Computed values

inverse spinel Zn2SnO4 (Imma); r²SCAN; electric field gradient (EFG) V_zz at tin nuclei -8.66 ×10²¹ V/m²; η_Q(Sn) 0.76
MgAs4 (P21/c); r²SCAN; electric field gradient (EFG) V_zz at magnesium nuclei 1.90 ×10²¹ V/m²; η_Q(Mg) 0.18; Mg quadrupolar coupling constant C_Q (absolute value) 9.15 MHz; frequency of the uppermost Mg NQR line 2.73 MHz
F₆MgSnV (No. 163); r2SCAN+U; electric field gradient (EFG) V_zz at magnesium nuclei 0.36 ×10²¹ V/m²; η_Q(Mg) 0.00; Mg quadrupolar coupling constant C_Q (absolute value) 1.75 MHz; frequency of the uppermost Mg NQR line 0.525 MHz; electric field gradient (EFG) V_zz at tin nuclei -1.73 ×10²¹ V/m²; η_Q(Sn) 0.00
Fe₃MnTi₄ (No. 123); r²SCAN; electric field gradient (EFG) V_zz at manganese nuclei 1.85 ×10²¹ V/m²; η_Q(Mn) 0.00; Mn quadrupolar coupling constant C_Q (absolute value) 14.7 MHz; frequency of the uppermost Mn NQR line 4.42 MHz